YCrGeO5 in Pbam by r2SCAN+U and HSE06 => wavenumber of the most intense infrared band 478 cm^-1, IR intensity of the most intense mode 866 km/mol, total intensity of the IR-active modes 6039 km/mol, highest polar LO phonon frequency 880 cm^-1
Li3Ba2NbN4 in C2/c by DFT (r2SCAN) => wavenumber of the most intense infrared band 639 cm^-1, IR intensity of the most intense mode 2057 km/mol, total intensity of the IR-active modes 9311 km/mol, highest polar LO phonon frequency 816 cm^-1
Mn2CrSbO6 in P21/c by r2SCAN+U and HSE06 => wavenumber of the most intense infrared band 619 cm^-1, IR intensity of the most intense mode 1034 km/mol, total intensity of the IR-active modes 7946 km/mol, highest polar LO phonon frequency 757 cm^-1
Mg2InVO6 in R3 by DFT (r2SCAN) => wavenumber of the most intense infrared band 474 cm^-1, IR intensity of the most intense mode 2400 km/mol, total intensity of the IR-active modes 10684 km/mol, highest polar LO phonon frequency 772 cm^-1
HgZnS2 in I-42d by DFT (r2SCAN) => wavenumber of the most intense infrared band 226 cm^-1, IR intensity of the most intense mode 711 km/mol, total intensity of the IR-active modes 1318 km/mol, highest polar LO phonon frequency 330 cm^-1
Ba2NF in R-3m by DFT (r2SCAN) => wavenumber of the most intense infrared band 53 cm^-1, IR intensity of the most intense mode 1998 km/mol, total intensity of the IR-active modes 3352 km/mol, highest polar LO phonon frequency 436 cm^-1
Föppl-structure Li2O2 by DFT (r2SCAN) => wavenumber of the most intense infrared band 525 cm^-1, IR intensity of the most intense mode 466 km/mol, total intensity of the IR-active modes 1300 km/mol, highest polar LO phonon frequency 705 cm^-1
Rb3TiF7 in P4/mbm by DFT (r2SCAN) => wavenumber of the most intense infrared band 561 cm^-1, IR intensity of the most intense mode 1438 km/mol, total intensity of the IR-active modes 3029 km/mol, highest polar LO phonon frequency 658 cm^-1